Relaxed structures from a DFT study of F at the coincidence interface of Ir(111) with N-terminated WC-type TaN(0001)

They can include metastable forms and reference structures, such as a clean host or a free molecule. Learned potentials proposed many of the starting structures, and made any amorphous part.

A periodic cell (FIr93N52Ta39), relaxed in r2SCAN with the first 42 atoms held:
185
Lattice="10.8748 0 0 -5.4374 9.4178 0 -0.4424 0.3898 22.8331" pbc="T T T"
Ta 2.518 2.429 19.241
Ta 5.437 3.144 19.211
Ta 8.373 3.817 19.227
Ta 0.431 4.548 19.25
Ta 3.359 5.335 19.235
Ta 6.307 6.026 19.199
Ta -1.634 6.714 19.235
Ta -3.7 8.926 19.242
Ta 7.546 0.942 19.285
Ta -0.363 1.655 19.287
Ta 1.271 7.481 19.29
Ta 4.24 8.224 19.278
Ta -0.823 9.672 19.267
N 5.052 4.891 20.339
N -2.933 5.482 20.339
N 4.171 2.059 20.404
N 7.041 2.669 20.366
N -0.926 3.288 20.415
N 2.119 4.188 20.413
N -0.013 6.172 20.416
N 3.01 7.044 20.401
N 6.004 7.678 20.366
N -2.02 8.349 20.378
N 9.274 0.473 20.512
N 1.413 1.151 20.454
N 0.789 9.212 20.477
Ir 5.238 0.463 22.201
Ir -0.283 5.341 22.249
Ir -0.427 0.524 22.306
Ir 2.227 0.54 22.324
Ir 7.886 0.484 22.339
Ir 3.841 2.701 22.312
Ir 6.597 2.845 22.31
Ir -1.568 2.986 22.341
Ir 2.414 5.045 22.276
Ir 5.122 5.132 22.324
Ir -3.023 5.276 22.327
Ir 3.671 7.456 22.255
Ir -4.503 7.576 22.338
Ir -1.763 7.695 22.265
Ir 1.035 7.58 22.386
Ir 1.052 2.857 22.463
Ir 6.947 4.058 1.649
Ir -1.232 8.773 1.641
Ir 0.135 1.722 1.715
Ir 2.877 1.675 1.707
Ir 5.617 1.677 1.657
Ir 8.327 1.726 1.674
Ir 4.234 4.017 1.667
Ir -1.216 4.113 1.677
Ir 1.505 4.081 1.695
Ir -2.599 6.434 1.662
Ir 0.124 6.438 1.675
Ir 2.853 6.377 1.665
Ir 5.547 6.383 1.668
Ir -3.986 8.754 1.687
Ir 1.517 8.765 1.677
Ir 4.214 8.751 1.686
Ir 1.504 0.94 3.905
Ir 4.239 0.923 3.874
Ir 6.955 0.934 3.883
Ir 9.668 0.948 3.89
Ir 0.148 3.307 3.887
Ir 2.874 3.268 3.874
Ir 5.594 3.274 3.873
Ir 8.308 3.297 3.877
Ir 1.515 5.638 3.92
Ir 4.225 5.621 3.892
Ir 6.941 5.639 3.879
Ir -1.217 5.662 3.885
Ir -2.565 8.002 3.89
Ir 0.161 8.005 3.902
Ir 2.878 8.004 3.89
Ir 5.576 7.985 3.9
Ir 8.323 0.148 6.11
Ir 0.163 0.163 6.101
Ir 2.89 0.163 6.106
Ir 5.615 0.162 6.109
Ir -1.205 2.527 6.12
Ir 1.515 2.521 6.116
Ir 4.243 2.518 6.112
Ir 6.964 2.517 6.095
Ir -2.552 4.884 6.113
Ir 0.159 4.884 6.115
Ir 2.874 4.861 6.115
Ir 5.599 4.862 6.115
Ir -3.919 7.226 6.105
Ir -1.19 7.236 6.107
Ir 1.528 7.219 6.116
Ir 4.236 7.212 6.102
Ir 6.974 4.06 8.225
Ir 0.117 1.77 8.322
Ir 2.871 1.77 8.319
Ir 5.637 1.758 8.333
Ir 8.322 1.756 8.337
Ir -1.205 4.163 8.34
Ir 2.893 6.396 8.345
Ir 5.62 6.401 8.327
Ir -2.513 6.485 8.325
Ir -3.893 8.82 8.293
Ir 4.264 8.772 8.317
Ir -1.13 8.854 8.325
Ir 1.484 4.122 8.353
Ir 4.229 4.058 8.35
Ir 0.209 6.491 8.356
Ir 1.603 8.813 8.356
F 7.092 3.827 10.302
Ir 9.634 0.874 10.485
Ir 1.463 1 10.45
Ir 4.24 1.144 10.48
Ir -0.086 3.313 10.505
Ir 2.691 3.389 10.499
Ir 4.392 5.485 10.526
Ir -1.009 5.91 10.539
Ir 2.993 7.81 10.482
Ir 5.672 7.994 10.451
Ir -2.47 8.157 10.459
Ir 0.321 8.282 10.537
Ir 7.009 1.245 10.575
Ir 7.106 5.875 10.586
N 4.201 1.847 12.332
N 7.044 2.435 12.273
N -0.876 3.313 12.313
N 2.125 4.025 12.299
N 4.983 4.749 12.29
N -2.936 5.45 12.339
N -0.086 6.159 12.307
N 2.887 7.011 12.322
N 9.235 0.434 12.386
N 1.275 1.1 12.42
N 5.817 7.777 12.423
N -2.19 8.341 12.424
N 0.728 9.06 12.353
Ta 0.428 4.505 13.447
Ta 3.339 5.286 13.446
Ta 7.501 0.876 13.498
Ta -0.425 1.663 13.501
Ta 2.526 2.364 13.491
Ta 5.442 3.076 13.456
Ta 8.325 3.752 13.459
Ta 6.243 5.971 13.458
Ta -1.698 6.657 13.507
Ta 1.208 7.4 13.47
Ta 4.136 8.156 13.526
Ta -0.873 9.582 13.518
Ta -3.774 8.875 13.574
N 5.02 4.801 14.946
N 9.192 0.442 14.998
N 1.257 1.177 15.005
N 4.181 1.89 14.972
N 7.103 2.586 14.956
N -0.836 3.319 14.964
N 2.099 4.068 14.952
N -2.934 5.487 14.963
N 0.002 6.213 14.962
N 2.91 6.965 14.977
N 5.843 7.68 14.997
N -2.092 8.398 15.01
N 0.818 9.12 14.987
Ta 5.438 3.102 16.346
Ta 7.531 0.922 16.39
Ta -0.411 1.653 16.392
Ta 2.514 2.388 16.373
Ta 8.368 3.812 16.351
Ta 0.421 4.544 16.359
Ta 3.346 5.281 16.352
Ta 6.275 5.997 16.351
Ta -1.666 6.714 16.37
Ta 1.256 7.446 16.38
Ta 4.182 8.175 16.391
Ta -3.758 8.901 16.394
Ta -0.832 9.622 16.385
N 5.018 4.81 17.732
N -2.914 5.511 17.738
N 9.223 0.451 17.812
N 1.275 1.187 17.782
N 4.192 1.916 17.768
N 7.116 2.609 17.757
N -0.827 3.339 17.768
N 2.089 4.091 17.757
N 0.016 6.243 17.777
N 2.924 6.983 17.778
N 5.87 7.701 17.763
N -2.063 8.426 17.771
N 0.848 9.148 17.811

A periodic cell (Ir93N52Ta39), relaxed in r2SCAN with the first 42 atoms held:
184
Lattice="10.8748 0 0 -5.4374 9.4178 0 -0.4424 0.3898 22.8331" pbc="T T T"
Ta 2.518 2.429 19.241
Ta 5.437 3.144 19.211
Ta 8.373 3.817 19.227
Ta 0.431 4.548 19.25
Ta 3.359 5.335 19.235
Ta 6.307 6.026 19.199
Ta -1.634 6.714 19.235
Ta -3.7 8.926 19.242
Ta 7.546 0.942 19.285
Ta -0.363 1.655 19.287
Ta 1.271 7.481 19.29
Ta 4.24 8.224 19.278
Ta -0.823 9.672 19.267
N 5.052 4.891 20.339
N -2.933 5.482 20.339
N 4.171 2.059 20.404
N 7.041 2.669 20.366
N -0.926 3.288 20.415
N 2.119 4.188 20.413
N -0.013 6.172 20.416
N 3.01 7.044 20.401
N 6.004 7.678 20.366
N -2.02 8.349 20.378
N 9.274 0.473 20.512
N 1.413 1.151 20.454
N 0.789 9.212 20.477
Ir 5.238 0.463 22.201
Ir -0.283 5.341 22.249
Ir -0.427 0.524 22.306
Ir 2.227 0.54 22.324
Ir 7.886 0.484 22.339
Ir 3.841 2.701 22.312
Ir 6.597 2.845 22.31
Ir -1.568 2.986 22.341
Ir 2.414 5.045 22.276
Ir 5.122 5.132 22.324
Ir -3.023 5.276 22.327
Ir 3.671 7.456 22.255
Ir -4.503 7.576 22.338
Ir -1.763 7.695 22.265
Ir 1.035 7.58 22.386
Ir 1.052 2.857 22.463
Ir -1.231 8.772 1.643
Ir 0.135 1.724 1.718
Ir 2.878 1.675 1.709
Ir 5.617 1.678 1.66
Ir 8.328 1.728 1.677
Ir 4.234 4.017 1.668
Ir -1.215 4.113 1.679
Ir 1.505 4.08 1.7
Ir 6.948 4.058 1.652
Ir -2.597 6.434 1.664
Ir 0.122 6.436 1.68
Ir 2.857 6.375 1.673
Ir 5.548 6.384 1.669
Ir -3.984 8.755 1.688
Ir 1.518 8.767 1.683
Ir 4.215 8.752 1.688
Ir 1.505 0.939 3.908
Ir 4.241 0.922 3.878
Ir 6.957 0.933 3.886
Ir 9.668 0.948 3.894
Ir 0.149 3.308 3.892
Ir 2.875 3.267 3.876
Ir 5.596 3.271 3.88
Ir 8.306 3.295 3.886
Ir 1.515 5.639 3.927
Ir 4.231 5.618 3.902
Ir 6.942 5.637 3.88
Ir -1.219 5.659 3.9
Ir -2.562 8.001 3.894
Ir 0.165 8.007 3.907
Ir 2.879 8.006 3.895
Ir 5.577 7.985 3.901
Ir 0.164 0.161 6.103
Ir 2.895 0.162 6.109
Ir 5.622 0.175 6.124
Ir 8.327 0.165 6.128
Ir -1.204 2.53 6.124
Ir 1.514 2.519 6.122
Ir 4.243 2.52 6.114
Ir 6.966 2.536 6.123
Ir -2.556 4.88 6.121
Ir 0.158 4.883 6.129
Ir 2.874 4.858 6.123
Ir 5.598 4.86 6.115
Ir -3.914 7.223 6.102
Ir -1.186 7.236 6.116
Ir 1.531 7.225 6.121
Ir 4.239 7.212 6.105
Ir 0.117 1.765 8.321
Ir 2.869 1.766 8.318
Ir 4.229 4.052 8.349
Ir 6.982 4.115 8.33
Ir 2.894 6.394 8.339
Ir 5.621 6.396 8.33
Ir -2.51 6.488 8.331
Ir -3.892 8.814 8.298
Ir 4.269 8.761 8.314
Ir -1.122 8.857 8.327
Ir 5.647 1.784 8.355
Ir 8.313 1.792 8.364
Ir 1.484 4.12 8.357
Ir -1.211 4.164 8.362
Ir 0.218 6.497 8.361
Ir 1.613 8.823 8.359
Ir 5.679 7.965 10.449
Ir 9.637 0.843 10.479
Ir 1.46 0.985 10.453
Ir 4.227 1.122 10.485
Ir -0.082 3.297 10.506
Ir 2.689 3.375 10.505
Ir 4.435 5.435 10.529
Ir 7.128 5.716 10.507
Ir -1.002 5.897 10.536
Ir 3.002 7.769 10.481
Ir -2.459 8.144 10.454
Ir 0.343 8.297 10.537
Ir 7.013 1.341 10.566
N 7.054 2.493 12.222
N 4.194 1.847 12.333
N -0.867 3.301 12.315
N 2.124 4.019 12.301
N 4.995 4.725 12.294
N -2.966 5.42 12.298
N -0.08 6.153 12.3
N 2.886 7 12.32
N 9.229 0.425 12.381
N 1.277 1.095 12.421
N 5.829 7.747 12.413
N -2.19 8.335 12.416
N 0.738 9.063 12.351
Ta 8.33 3.751 13.45
Ta 0.426 4.502 13.448
Ta 3.339 5.282 13.441
Ta 7.498 0.89 13.478
Ta -0.426 1.653 13.501
Ta 2.525 2.36 13.491
Ta 5.442 3.067 13.458
Ta 6.238 5.965 13.456
Ta -1.703 6.645 13.486
Ta 1.207 7.4 13.466
Ta 4.139 8.155 13.522
Ta -0.871 9.577 13.511
Ta -3.777 8.868 13.568
N 7.104 2.587 14.945
N 5.018 4.798 14.945
N -2.936 5.485 14.949
N 9.189 0.44 14.991
N 1.256 1.172 15.004
N 4.179 1.886 14.972
N -0.836 3.315 14.963
N 2.098 4.067 14.951
N -0.003 6.212 14.955
N 2.909 6.964 14.971
N 5.842 7.68 14.994
N -2.093 8.395 15.002
N 0.818 9.121 14.98
Ta 5.438 3.099 16.344
Ta 8.369 3.811 16.346
Ta 6.274 5.996 16.347
Ta 7.53 0.921 16.382
Ta -0.412 1.651 16.391
Ta 2.514 2.385 16.372
Ta 0.42 4.543 16.357
Ta 3.345 5.28 16.35
Ta -1.667 6.713 16.363
Ta 1.254 7.445 16.377
Ta 4.181 8.174 16.388
Ta -3.758 8.898 16.391
Ta -0.832 9.62 16.382
N 5.018 4.809 17.731
N -2.914 5.51 17.735
N 9.222 0.45 17.81
N 1.275 1.185 17.781
N 4.192 1.914 17.767
N 7.117 2.608 17.754
N -0.828 3.338 17.767
N 2.088 4.09 17.756
N 0.014 6.243 17.775
N 2.923 6.982 17.776
N 5.87 7.7 17.762
N -2.063 8.424 17.769
N 0.848 9.148 17.808

A periodic cell (FIr92N52Ta39), relaxed in r2SCAN with the first 42 atoms held:
184
Lattice="10.8748 0 0 -5.4374 9.4178 0 -0.4424 0.3898 22.8331" pbc="T T T"
Ta 2.518 2.429 19.241
Ta 5.437 3.144 19.211
Ta 8.373 3.817 19.227
Ta 0.431 4.548 19.25
Ta 3.359 5.335 19.235
Ta 6.307 6.026 19.199
Ta -1.634 6.714 19.235
Ta -3.7 8.926 19.242
Ta 7.546 0.942 19.285
Ta -0.363 1.655 19.287
Ta 1.271 7.481 19.29
Ta 4.24 8.224 19.278
Ta -0.823 9.672 19.267
N 5.052 4.891 20.339
N -2.933 5.482 20.339
N 4.171 2.059 20.404
N 7.041 2.669 20.366
N -0.926 3.288 20.415
N 2.119 4.188 20.413
N -0.013 6.172 20.416
N 3.01 7.044 20.401
N 6.004 7.678 20.366
N -2.02 8.349 20.378
N 9.274 0.473 20.512
N 1.413 1.151 20.454
N 0.789 9.212 20.477
Ir 5.238 0.463 22.201
Ir -0.283 5.341 22.249
Ir -0.427 0.524 22.306
Ir 2.227 0.54 22.324
Ir 7.886 0.484 22.339
Ir 3.841 2.701 22.312
Ir 6.597 2.845 22.31
Ir -1.568 2.986 22.341
Ir 2.414 5.045 22.276
Ir 5.122 5.132 22.324
Ir -3.023 5.276 22.327
Ir 3.671 7.456 22.255
Ir -4.503 7.576 22.338
Ir -1.763 7.695 22.265
Ir 1.035 7.58 22.386
Ir 1.052 2.857 22.463
Ir -1.254 8.745 1.645
Ir 2.853 1.644 1.708
Ir 5.596 1.648 1.655
Ir 0.108 1.679 1.714
Ir 8.305 1.697 1.678
Ir 1.477 4.042 1.702
Ir 4.214 3.985 1.663
Ir 6.931 4.033 1.651
Ir -1.235 4.082 1.684
Ir 2.83 6.342 1.666
Ir -2.616 6.406 1.664
Ir 0.098 6.406 1.677
Ir 5.529 6.358 1.663
Ir -4.011 8.727 1.685
Ir 1.493 8.74 1.683
Ir 4.192 8.72 1.68
Ir 1.476 0.886 3.912
Ir 4.207 0.874 3.876
Ir 6.912 0.879 3.883
Ir 9.618 0.89 3.908
Ir 0.108 3.249 3.889
Ir 2.844 3.218 3.879
Ir 5.557 3.225 3.881
Ir 8.262 3.245 3.882
Ir -1.259 5.605 3.905
Ir 1.479 5.579 3.902
Ir 4.186 5.568 3.883
Ir 6.9 5.587 3.879
Ir 2.832 7.935 3.883
Ir 5.54 7.927 3.902
Ir -2.602 7.952 3.878
Ir 0.121 7.952 3.907
Ir -1.262 2.443 6.101
Ir 1.457 2.448 6.115
Ir 4.192 2.444 6.12
Ir 6.902 2.448 6.12
Ir -2.618 4.806 6.128
Ir 0.096 4.801 6.119
Ir 2.814 4.791 6.128
Ir 5.545 4.785 6.115
Ir 1.463 7.146 6.123
Ir 4.186 7.138 6.091
Ir -3.962 7.154 6.1
Ir -1.251 7.158 6.121
Ir -5.329 9.502 6.085
Ir -2.605 9.513 6.1
Ir 0.117 9.504 6.132
Ir 2.825 9.493 6.11
Ir 0.056 1.649 8.297
Ir 8.217 1.637 8.327
Ir 2.826 1.682 8.323
Ir -1.303 4.023 8.342
Ir 4.161 3.978 8.347
Ir 6.885 4.021 8.344
Ir 2.823 6.311 8.343
Ir 5.558 6.325 8.321
Ir 0.101 6.367 8.258
Ir -3.961 8.738 8.293
Ir -1.224 8.741 8.347
Ir 4.19 8.674 8.296
Ir 5.562 1.647 8.355
Ir 1.402 4.015 8.352
Ir -2.582 6.399 8.357
Ir 1.477 8.66 8.37
F 0.111 6.36 10.204
Ir 5.612 7.902 10.449
Ir 9.552 0.78 10.459
Ir 1.41 0.927 10.451
Ir 4.197 1.084 10.502
Ir 8.002 3.114 10.516
Ir -0.125 3.158 10.473
Ir 2.63 3.33 10.528
Ir 4.364 5.395 10.506
Ir 7.076 5.634 10.523
Ir 2.956 7.759 10.476
Ir -2.576 8.106 10.465
Ir 6.853 0.633 10.555
N 4.263 1.934 12.296
N 7.158 2.701 12.282
N 2.162 4.082 12.309
N 5.036 4.828 12.289
N -2.922 5.578 12.305
N 2.943 7.119 12.342
N 0.915 9.233 12.305
N 9.287 0.535 12.416
N 1.317 1.182 12.418
N -0.683 3.365 12.352
N 5.863 7.768 12.413
N -2.113 8.397 12.353
N 0.046 6.295 12.463
Ta 4.64 0.237 13.457
Ta 7.563 1.012 13.482
Ta -0.368 1.704 13.543
Ta 2.593 2.423 13.475
Ta 5.485 3.153 13.467
Ta 8.43 3.873 13.451
Ta 0.484 4.636 13.464
Ta 3.38 5.348 13.451
Ta 6.293 6.024 13.464
Ta -1.607 6.738 13.464
Ta 1.261 7.503 13.469
Ta 4.221 8.23 13.536
Ta -3.72 8.946 13.536
N 5.054 4.839 14.946
N -2.883 5.539 14.949
N 9.232 0.494 15.006
N 1.301 1.215 15.002
N 4.222 1.936 14.956
N 7.15 2.659 14.955
N -0.797 3.38 14.979
N 2.141 4.123 14.957
N 0.041 6.281 15.037
N 2.962 7.015 14.978
N 5.889 7.73 14.992
N -2.049 8.457 14.976
N 0.86 9.187 14.967
Ta 5.469 3.14 16.346
Ta 6.309 6.035 16.349
Ta 7.56 0.965 16.384
Ta -0.382 1.69 16.4
Ta 2.546 2.422 16.369
Ta 8.401 3.856 16.354
Ta 0.453 4.588 16.373
Ta 3.377 5.32 16.355
Ta -1.635 6.76 16.365
Ta 1.287 7.49 16.386
Ta 4.215 8.213 16.393
Ta -3.723 8.937 16.383
Ta -0.802 9.663 16.367
N 5.039 4.834 17.733
N -2.894 5.541 17.736
N 9.239 0.475 17.814
N 1.297 1.207 17.78
N 4.21 1.935 17.763
N 7.136 2.635 17.756
N -0.809 3.364 17.773
N 2.112 4.112 17.76
N 0.034 6.272 17.785
N 2.946 7.008 17.782
N 5.894 7.726 17.762
N -2.042 8.454 17.765
N 0.865 9.176 17.807

A periodic cell (FIr93N52Ta39), relaxed in r2SCAN with the first 42 atoms held:
185
Lattice="10.8748 0 0 -5.4374 9.4178 0 -0.4424 0.3898 22.8331" pbc="T T T"
Ta 2.518 2.429 19.241
Ta 5.437 3.144 19.211
Ta 8.373 3.817 19.227
Ta 0.431 4.548 19.25
Ta 3.359 5.335 19.235
Ta 6.307 6.026 19.199
Ta -1.634 6.714 19.235
Ta -3.7 8.926 19.242
Ta 7.546 0.942 19.285
Ta -0.363 1.655 19.287
Ta 1.271 7.481 19.29
Ta 4.24 8.224 19.278
Ta -0.823 9.672 19.267
N 5.052 4.891 20.339
N -2.933 5.482 20.339
N 4.171 2.059 20.404
N 7.041 2.669 20.366
N -0.926 3.288 20.415
N 2.119 4.188 20.413
N -0.013 6.172 20.416
N 3.01 7.044 20.401
N 6.004 7.678 20.366
N -2.02 8.349 20.378
N 9.274 0.473 20.512
N 1.413 1.151 20.454
N 0.789 9.212 20.477
Ir 5.238 0.463 22.201
Ir -0.283 5.341 22.249
Ir -0.427 0.524 22.306
Ir 2.227 0.54 22.324
Ir 7.886 0.484 22.339
Ir 3.841 2.701 22.312
Ir 6.597 2.845 22.31
Ir -1.568 2.986 22.341
Ir 2.414 5.045 22.276
Ir 5.122 5.132 22.324
Ir -3.023 5.276 22.327
Ir 3.671 7.456 22.255
Ir -4.503 7.576 22.338
Ir -1.763 7.695 22.265
Ir 1.035 7.58 22.386
Ir 1.052 2.857 22.463
Ir -1.246 8.753 1.641
Ir 0.12 1.691 1.714
Ir 2.862 1.651 1.705
Ir 5.604 1.656 1.654
Ir 8.316 1.706 1.676
Ir 1.487 4.047 1.699
Ir 4.223 3.991 1.664
Ir 6.938 4.039 1.651
Ir -1.226 4.088 1.682
Ir 2.84 6.348 1.663
Ir -2.609 6.415 1.662
Ir 0.107 6.413 1.674
Ir 5.539 6.363 1.662
Ir -3.998 8.737 1.679
Ir 1.502 8.749 1.676
Ir 4.203 8.729 1.681
Ir 1.49 0.899 3.912
Ir 4.222 0.887 3.873
Ir 6.932 0.891 3.88
Ir 9.638 0.901 3.902
Ir 2.858 3.227 3.875
Ir 5.575 3.236 3.879
Ir 0.121 3.264 3.898
Ir 8.279 3.256 3.883
Ir -1.243 5.618 3.895
Ir 1.495 5.589 3.893
Ir 4.207 5.582 3.879
Ir 6.917 5.599 3.88
Ir 5.555 7.948 3.893
Ir -2.583 7.964 3.882
Ir 0.143 7.966 3.897
Ir 2.857 7.951 3.869
Ir 0.134 0.112 6.099
Ir 2.858 0.116 6.103
Ir 5.581 0.107 6.114
Ir -1.239 2.471 6.119
Ir 1.481 2.466 6.122
Ir 4.213 2.459 6.118
Ir 6.928 2.464 6.12
Ir -2.599 4.821 6.12
Ir 0.122 4.82 6.106
Ir 2.842 4.8 6.103
Ir 5.572 4.798 6.113
Ir -3.937 7.175 6.091
Ir -1.228 7.181 6.099
Ir 1.496 7.167 6.091
Ir 4.226 7.156 6.088
Ir 2.855 9.516 6.104
Ir 2.887 6.341 8.248
Ir 0.078 1.694 8.326
Ir 2.843 1.706 8.333
Ir 8.248 1.653 8.335
Ir 4.187 4 8.349
Ir 6.907 4.02 8.34
Ir 1.443 4.05 8.34
Ir 5.596 6.343 8.32
Ir 0.14 6.405 8.252
Ir -2.54 6.451 8.327
Ir 1.498 8.684 8.327
Ir 4.225 8.702 8.291
Ir -3.931 8.767 8.304
Ir -1.179 8.781 8.33
Ir 5.585 1.67 8.351
Ir -1.277 4.084 8.367
Ir 2.968 7.751 10.433
Ir -2.503 8.092 10.449
Ir 6.875 0.628 10.547
Ir 9.568 0.762 10.472
Ir 1.423 0.944 10.462
Ir 4.211 1.087 10.502
Ir 8 3.093 10.534
Ir -0.104 3.268 10.507
Ir 2.647 3.33 10.52
Ir 4.442 5.4 10.517
Ir 7.168 5.643 10.521
Ir -1.02 5.889 10.502
F 1.396 6.484 10.533
Ir 5.629 7.917 10.458
N 4.242 1.921 12.3
N 7.133 2.687 12.293
N 2.141 4.064 12.306
N 5.011 4.816 12.309
N -0.108 6.224 12.319
N 0.901 9.191 12.281
N 9.294 0.509 12.429
N 1.286 1.163 12.424
N -0.741 3.315 12.379
N -2.979 5.543 12.369
N 2.964 7.156 12.363
N 5.85 7.792 12.429
N -2.136 8.399 12.376
Ta 3.344 5.346 13.444
Ta 1.22 7.468 13.444
Ta 7.541 0.978 13.478
Ta 2.569 2.41 13.481
Ta 5.465 3.137 13.473
Ta 8.394 3.84 13.485
Ta 0.463 4.597 13.457
Ta 6.251 6.021 13.491
Ta -1.678 6.725 13.499
Ta -3.729 8.925 13.546
Ta -0.805 9.639 13.452
Ta -0.381 1.7 13.561
Ta 4.189 8.215 13.559
N 9.211 0.483 15.017
N 1.29 1.206 15.01
N 4.209 1.923 14.957
N 7.132 2.64 14.962
N -0.812 3.364 14.993
N 2.121 4.113 14.956
N 5.034 4.832 14.955
N -2.908 5.524 14.973
N 0.018 6.264 14.968
N 2.935 7 14.979
N 5.876 7.716 15.008
N -2.063 8.441 14.988
N 0.846 9.165 14.952
Ta 5.455 3.129 16.349
Ta 7.547 0.952 16.385
Ta -0.392 1.681 16.408
Ta 2.535 2.413 16.371
Ta 8.388 3.845 16.366
Ta 0.44 4.578 16.364
Ta 3.36 5.31 16.355
Ta 6.293 6.026 16.36
Ta -1.647 6.748 16.368
Ta 1.272 7.477 16.368
Ta 4.199 8.204 16.4
Ta -3.734 8.928 16.389
Ta -0.812 9.652 16.366
N 5.027 4.828 17.735
N -2.901 5.535 17.742
N 9.231 0.47 17.817
N 1.291 1.202 17.783
N 4.203 1.929 17.763
N 7.127 2.626 17.759
N -0.815 3.36 17.775
N 2.102 4.107 17.758
N 0.028 6.266 17.776
N 2.932 7.002 17.779
N 5.885 7.722 17.766
N -2.049 8.449 17.765
N 0.857 9.166 17.804

A periodic cell (FIr93N52Ta39), relaxed in r2SCAN with the first 42 atoms held:
185
Lattice="10.8748 0 0 -5.4374 9.4178 0 -0.4424 0.3898 22.8331" pbc="T T T"
Ta 2.518 2.429 19.241
Ta 5.437 3.144 19.211
Ta 8.373 3.817 19.227
Ta 0.431 4.548 19.25
Ta 3.359 5.335 19.235
Ta 6.307 6.026 19.199
Ta -1.634 6.714 19.235
Ta -3.7 8.926 19.242
Ta 7.546 0.942 19.285
Ta -0.363 1.655 19.287
Ta 1.271 7.481 19.29
Ta 4.24 8.224 19.278
Ta -0.823 9.672 19.267
N 5.052 4.891 20.339
N -2.933 5.482 20.339
N 4.171 2.059 20.404
N 7.041 2.669 20.366
N -0.926 3.288 20.415
N 2.119 4.188 20.413
N -0.013 6.172 20.416
N 3.01 7.044 20.401
N 6.004 7.678 20.366
N -2.02 8.349 20.378
N 9.274 0.473 20.512
N 1.413 1.151 20.454
N 0.789 9.212 20.477
Ir 5.238 0.463 22.201
Ir -0.283 5.341 22.249
Ir -0.427 0.524 22.306
Ir 2.227 0.54 22.324
Ir 7.886 0.484 22.339
Ir 3.841 2.701 22.312
Ir 6.597 2.845 22.31
Ir -1.568 2.986 22.341
Ir 2.414 5.045 22.276
Ir 5.122 5.132 22.324
Ir -3.023 5.276 22.327
Ir 3.671 7.456 22.255
Ir -4.503 7.576 22.338
Ir -1.763 7.695 22.265
Ir 1.035 7.58 22.386
Ir 1.052 2.857 22.463
Ir -1.262 8.768 1.638
Ir 0.109 1.7 1.717
Ir 2.855 1.66 1.709
Ir 5.593 1.666 1.66
Ir 8.307 1.714 1.677
Ir 4.213 4.002 1.664
Ir 6.93 4.046 1.651
Ir -1.236 4.098 1.678
Ir 1.476 4.056 1.695
Ir -2.62 6.427 1.659
Ir 0.094 6.428 1.673
Ir 2.831 6.358 1.659
Ir 5.527 6.372 1.661
Ir -4.003 8.746 1.68
Ir 4.193 8.736 1.685
Ir 1.489 8.76 1.677
Ir 1.469 0.914 3.911
Ir 4.205 0.909 3.89
Ir 6.916 0.911 3.885
Ir 9.618 0.916 3.905
Ir 0.102 3.28 3.897
Ir 2.835 3.25 3.876
Ir 5.56 3.257 3.872
Ir 8.263 3.273 3.884
Ir -1.26 5.637 3.885
Ir 1.463 5.613 3.875
Ir 4.186 5.601 3.885
Ir 6.899 5.616 3.877
Ir -2.611 7.975 3.896
Ir 0.127 7.983 3.898
Ir 2.836 7.966 3.872
Ir 5.536 7.963 3.889
Ir 0.106 0.13 6.097
Ir 2.836 0.135 6.1
Ir 5.56 0.131 6.122
Ir 8.264 0.114 6.115
Ir -1.268 2.489 6.12
Ir 1.454 2.478 6.109
Ir 4.19 2.483 6.106
Ir 6.907 2.49 6.123
Ir -2.627 4.847 6.12
Ir 0.087 4.845 6.109
Ir 2.807 4.83 6.085
Ir 5.538 4.83 6.116
Ir -3.963 7.198 6.093
Ir -1.25 7.208 6.099
Ir 1.463 7.193 6.1
Ir 4.182 7.178 6.112
Ir 2.811 6.362 8.234
Ir 0.047 1.714 8.33
Ir 2.82 1.726 8.313
Ir 5.558 1.711 8.34
Ir 8.221 1.661 8.327
Ir 1.385 4.042 8.292
Ir 4.135 4.069 8.316
Ir 6.858 4.075 8.341
Ir 0.116 6.422 8.301
Ir 5.561 6.393 8.321
Ir -2.563 6.474 8.334
Ir 4.21 8.716 8.304
Ir -3.954 8.793 8.303
Ir -1.211 8.82 8.332
Ir -1.32 4.102 8.359
Ir 1.463 8.681 8.368
F 2.486 5.76 10.354
Ir 5.647 7.955 10.447
Ir -2.531 8.129 10.45
Ir 6.851 0.601 10.549
Ir 9.541 0.791 10.471
Ir 1.437 1 10.46
Ir 4.211 1.175 10.519
Ir -0.139 3.313 10.509
Ir 2.607 3.357 10.475
Ir 7.162 5.659 10.541
Ir -0.995 5.941 10.512
Ir 2.999 7.839 10.514
Ir 7.96 3.073 10.555
Ir 5.335 3.722 10.59
N 0.019 6.257 12.228
N 2.201 4.005 12.326
N 5.018 4.722 12.278
N 2.999 7.069 12.344
N 0.912 9.18 12.294
N 9.323 0.524 12.435
N 1.318 1.139 12.436
N 4.206 1.845 12.376
N 7.228 2.634 12.356
N -0.701 3.288 12.389
N -2.928 5.521 12.352
N 5.874 7.764 12.404
N -2.099 8.39 12.366
Ta 0.499 4.594 13.438
Ta 6.275 5.99 13.45
Ta 1.279 7.459 13.43
Ta 7.577 0.939 13.512
Ta 2.57 2.384 13.525
Ta 5.496 3.094 13.479
Ta 8.441 3.838 13.497
Ta 3.385 5.311 13.453
Ta -1.625 6.702 13.469
Ta 4.203 8.196 13.533
Ta -3.712 8.885 13.541
Ta -0.773 9.6 13.462
Ta -0.349 1.677 13.575
N 5.058 4.811 14.94
N 0.046 6.248 14.944
N 9.229 0.463 15.021
N 1.304 1.184 15.02
N 4.229 1.912 14.978
N 7.15 2.627 14.974
N -0.796 3.356 14.996
N 2.132 4.095 14.961
N -2.884 5.513 14.96
N 2.958 6.99 14.976
N 5.89 7.697 14.991
N -2.041 8.414 14.977
N 0.865 9.15 14.969
Ta 6.309 6.013 16.348
Ta 7.561 0.94 16.395
Ta -0.379 1.67 16.412
Ta 2.548 2.401 16.382
Ta 5.471 3.118 16.358
Ta 8.403 3.837 16.369
Ta 0.454 4.57 16.36
Ta 3.373 5.3 16.35
Ta -1.631 6.735 16.357
Ta 1.288 7.466 16.367
Ta 4.213 8.19 16.394
Ta -3.721 8.911 16.385
Ta -0.798 9.637 16.371
N 5.038 4.824 17.732
N -2.893 5.531 17.738
N 9.24 0.46 17.817
N 1.299 1.191 17.785
N 4.212 1.92 17.767
N 7.137 2.62 17.764
N -0.804 3.354 17.776
N 2.111 4.103 17.759
N 0.035 6.259 17.773
N 2.942 6.994 17.776
N 5.895 7.712 17.761
N -2.041 8.437 17.763
N 0.865 9.158 17.805
